Task: estimate the DFT (r2SCAN) result for titanium at the zinc position in zinc-blende ZnS (sublattice concentration 1/16).
Answer: cell spin magnetic moment 2 μB and maximum spin magnetic moment on a single atom 1.525 μB